formula	space group	theory	result
Cr3FeAl2	P4mm	r²SCAN	principal EFG component Vzz at the Fe site -1.67 ×10²¹ V/m²; Fe quadrupolar asymmetry parameter ηQ 0.00
Ti2FeIr2AgAl2	P-4m2, tetragonal	r²SCAN	principal EFG component Vzz at the Ag site 1.54 ×10²¹ V/m²; Ag quadrupolar asymmetry parameter ηQ 0.00; principal EFG component Vzz at the Al site -0.39 ×10²¹ V/m²; Al quadrupolar asymmetry parameter ηQ 0.36; Al quadrupolar coupling constant CQ (absolute value) 1.37 MHz; highest pure quadrupole resonance frequency of aluminum 0.402 MHz